Simulation summary

DFT-r2SCAN predicts that the 12 non-hydroxyl O atoms (those within 4 Å of the defect) at interstitial H (charge +1; as a hydroxyl; nearest metals Zn at 2.3 Å, In at 2.6 Å, Ga at 2.6 Å, Zn at 2.7 Å and In at 3.0 Å) in amorphous InGaZnO4 cooled from the melt at 270 K/ps (remark: not checked against measurements; a learned potential made the glass; without the cell's charged background, about 0.2 eV higher per unit of positive charge) has a mean initial-state chemical shift in O 1s binding energy with respect to the same sites in the defect-free host of -0.02 eV.